Calculations on Ti4CuInN2 in P-6m2 with r²SCAN yield an absolute value of the nuclear quadrupole coupling constant of indium of 389 MHz, a highest In NQR frequency of 64.9 MHz, an EFG tensor eigenvalue Vzz for N of -0.15 ×10²¹ V/m², an EFG asymmetry (N) of 0.00, an absolute value of the nuclear quadrupole coupling constant of nitrogen of 0.075 MHz and a highest N NQR frequency of 0.056 MHz.
With r²SCAN, we obtain for YRh3Ga2 in P6/mmm an absolute value of the nuclear quadrupole coupling constant of gallium of 34.8 MHz and a highest Ga NQR frequency of 17.4 MHz.
Calculations on barium calcium carbonate in P321 with r²SCAN yield an absolute value of the nuclear quadrupole coupling constant of calcium of 1.20 MHz and a highest Ca NQR frequency of 0.239 MHz.
With r²SCAN, we obtain for NaLi2InCl6 in R3 an absolute value of the nuclear quadrupole coupling constant of indium of 1.73 MHz and a highest In NQR frequency of 0.288 MHz.
Calculations on MgZrPt in Pnma with r²SCAN yield an absolute value of the nuclear quadrupole coupling constant of zirconium of 23.3 MHz and a highest Zr NQR frequency of 7.00 MHz.
Calculations on Sr2NiGa7 in P-4m2 with r²SCAN yield an absolute value of the nuclear quadrupole coupling constant of nickel of 3.39 MHz and a highest Ni NQR frequency of 1.70 MHz.
Calculations on Sr2CaAu4Zn3 in P-4m2 with r²SCAN yield an absolute value of the nuclear quadrupole coupling constant of calcium of 1.42 MHz and a highest Ca NQR frequency of 0.305 MHz.
With r²SCAN, we obtain for Sc4InGeC2 in P-6m2 an absolute value of the nuclear quadrupole coupling constant of germanium of 128 MHz, a highest Ge NQR frequency of 21.3 MHz, an EFG tensor eigenvalue Vzz for C of 0.47 ×10²¹ V/m² and an EFG asymmetry (C) of 0.00.
Calculations on CaZn10In in Pmmm with r²SCAN yield an absolute value of the nuclear quadrupole coupling constant of indium of 127 MHz and a highest In NQR frequency of 20.4 MHz.
Calculations on Ba2In3Bi2 in C2/m with r2SCAN+rVV10 yield an absolute value of the nuclear quadrupole coupling constant of bismuth of 499 MHz and a highest Bi NQR frequency of 80.9 MHz.
With r²SCAN, we obtain for Ir2ZnGe in P4/mmm an absolute value of the nuclear quadrupole coupling constant of germanium of 6.64 MHz and a highest Ge NQR frequency of 1.11 MHz.
With r²SCAN, we obtain for TiCrAs in Pnma an absolute value of the nuclear quadrupole coupling constant of chromium of 7.76 MHz, a highest Cr NQR frequency of 3.94 MHz, an EFG tensor eigenvalue Vzz for As of -2.24 ×10²¹ V/m², an EFG asymmetry (As) of 0.66, an absolute value of the nuclear quadrupole coupling constant of arsenic of 16.8 MHz and a highest As NQR frequency of 9.01 MHz.